DFT results

Calculations on LiRhS₂O₈ (C2/m, No. 12) with r²SCAN yield a formation energy of -1.46 eV/atom.
Calculations on ordered MoTe₁.₅Se₀.₅ (P3m1, No. 156) with r2SCAN+rVV10 yield a formation energy of -0.40 eV/atom.
With r2SCAN+U, we obtain for PuFePbO₆ (P3̄1c, No. 163) a formation energy of -1.85 eV/atom.
Calculations on AlFe₅Y (Pnma, No. 62) with r²SCAN yield a formation energy of -0.07 eV/atom.
With r2SCAN+rVV10, we obtain for UHg₂Cs₂Te₄ (P2/m, No. 10) a formation energy of -0.88 eV/atom.
With r²SCAN, we obtain for BeZnSe₂ (Cm, No. 8) a formation energy of -0.88 eV/atom.
With r²SCAN, we obtain for ZrTmSb (I4/mmm, No. 139) a formation energy of -0.90 eV/atom.
With r2SCAN+rVV10, we obtain for BiBa₇Te₅ (Cmcm, No. 63) a formation energy of -1.82 eV/atom.
With r2SCAN+rVV10, we obtain for TlLiBr₄ (I4̄, No. 82) a formation energy of -0.94 eV/atom.
With r2SCAN+rVV10, we obtain for TiBeRbTe₃ (P2₁/m, No. 11) a formation energy of -0.84 eV/atom.
Calculations on FeNbGe (Pnma, No. 62) with r²SCAN yield a formation energy of -0.36 eV/atom.
With r²SCAN, we obtain for Au₄Mg₂Ca₃ (C2/m, No. 12) a formation energy of -0.71 eV/atom.
With r²SCAN, we obtain for Zn₃Cu₄Mn (R3̄m, No. 166) a formation energy of -0.09 eV/atom.
Calculations on Sr4FeOsO8 (Cmmm) with r2SCAN+U yield a formation energy of -2.54 eV/atom.
Calculations on K2CoF6 (Fm-3m) with r2SCAN+U yield a formation energy of -2.50 eV/atom.
With r2SCAN+rVV10, we obtain for Hg₃FrCl₇ (C2/m, No. 12) a formation energy of -1.11 eV/atom.
With r2SCAN+rVV10, we obtain for In₃Y₄Te₈ (C2/m, No. 12) a formation energy of -1.15 eV/atom.
With r²SCAN, we obtain for In₂Au₂AgMg₅ (P4/mbm, No. 127) a formation energy of -0.29 eV/atom.
With r²SCAN, we obtain for Al₃ZnLa (I4mm, No. 107) a formation energy of -0.47 eV/atom.
Calculations on BaAuInGa2 (Imm2) with r²SCAN yield a formation energy of -0.58 eV/atom.
With r2SCAN+U+rVV10, we obtain for HgVCl2 (P-3m1) a formation energy of -1.16 eV/atom.
Calculations on UNiBa₂S₅ (Cmc2₁, No. 36) with r2SCAN+rVV10 yield a formation energy of -1.82 eV/atom.
Calculations on Ga₁₆Co₃Zr₄ (P4/mmm, No. 123) with r²SCAN yield a formation energy of -0.41 eV/atom.
Calculations on Au₅BaGe₂ (Immm, No. 71) with r²SCAN yield a formation energy of -0.34 eV/atom.